FeAl (P4/mmm) by r2SCAN → root-mean-square Fermi velocity 4.65 10⁵ m/s, plasma frequency along a 4.58 eV, plasma frequency along b 4.58 eV, plasma frequency along c 5.01 eV
TiTaCo3Ga (P3m1) by r2SCAN → root-mean-square Fermi velocity 2.51 10⁵ m/s, plasma frequency along a 1.55 eV, plasma frequency along b 1.55 eV, plasma frequency along c 2.05 eV
LaPtAl (Pnma) by r2SCAN → root-mean-square Fermi velocity 3.61 10⁵ m/s, plasma frequency along a 2.66 eV, plasma frequency along b 2.94 eV, plasma frequency along c 2.06 eV
LuPtAl (Pnma) by r2SCAN → root-mean-square Fermi velocity 5.33 10⁵ m/s, plasma frequency along a 4.26 eV, plasma frequency along b 4.21 eV, plasma frequency along c 3.17 eV
Ta2FeOsAl2 (Cmcm) by r2SCAN → root-mean-square Fermi velocity 2.88 10⁵ m/s, plasma frequency along a 2.56 eV, plasma frequency along b 2.34 eV, plasma frequency along c 2.85 eV
WRu2Ir (Pmm2) by r2SCAN → root-mean-square Fermi velocity 6.06 10⁵ m/s, plasma frequency along a 7.31 eV, plasma frequency along b 5.78 eV, plasma frequency along c 5.57 eV